* hexagonal MoP: DFT-r2SCAN electronic density of states near the Fermi level (within about 0.2 eV) 0.381 states/eV per atom, Fermi velocity averaged over the Fermi surface 6.266 10⁵ m/s
* ZnCo3C (Pm-3m): TPSS electronic density of states near the Fermi level (within about 0.2 eV) 0.562 states/eV per atom, electron spin polarization in an energy window around E$_{F}$ -54.63 %, largest on-site spin moment 0.404 μB
* tetragonal CuO (P4$_{2}$/mmc, #131), +2% uniaxial strain along [110], other dimensions held: DFT-r2SCAN electronic density of states near the Fermi level (within about 0.2 eV) 0.551 states/eV per atom, Fermi velocity averaged over the Fermi surface 2.963 10⁵ m/s, total energy per atom referenced to zero strain 2.130 meV atom⁻¹, σ (uniaxial, tension positive) 3.196 GPa
* beta-Sn, +1% biaxial strain in the (110) plane: PBE+SOC electronic density of states near the Fermi level (within about 0.2 eV) 0.472 states/eV per atom, Fermi velocity averaged over the Fermi surface 12.48 10⁵ m/s
* hexagonal Cr$_{3}$Pt (P6$_{3}$/mmc, #194): DFT-PBEsol electronic density of states near the Fermi level (within about 0.2 eV) 1.228 states/eV per atom
* monoclinic TaW$_{2}$Mo$_{3}$ (Pm, #6): DFT-PBEsol electronic density of states near the Fermi level (within about 0.2 eV) 0.451 states/eV per atom
* ScVMnOs (F-43m): DFT-r2SCAN (remark: doubtful) electronic density of states near the Fermi level (within about 0.2 eV) 0.718 states/eV per atom, Fermi velocity averaged over the Fermi surface 4.330 10⁵ m/s, electron spin polarization in an energy window around E$_{F}$ -34.42 %, largest on-site spin moment 3.356 μB
* umangite (Cu$_{3}$Se$_{2}$), +2% biaxial strain in the (001) plane, other dimensions held: PBE+D4 electronic density of states near the Fermi level (within about 0.2 eV) 0.849 states/eV per atom
* LaRhSi3 (I4mm), on the lattice of LaRhGe3: rSCAN electronic density of states near the Fermi level (within about 0.2 eV) 0.345 states/eV per atom
* orthorhombic YReOs$_{2}$Si$_{2}$ (Cmmm, #65), at 3 GPa: r2SCAN+rVV10 electronic density of states near the Fermi level (within about 0.2 eV) 0.646 states/eV per atom
* trigonal InGaNBi (P3m1, #156): rev-vdW-DF2 electronic density of states near the Fermi level (within about 0.2 eV) 0.202 states/eV per atom, Fermi velocity averaged over the Fermi surface 9.490 10⁵ m/s
* monoclinic TiVWGe$_{6}$ (P2, #3): DFT-r2SCAN electronic density of states near the Fermi level (within about 0.2 eV) 0.438 states/eV per atom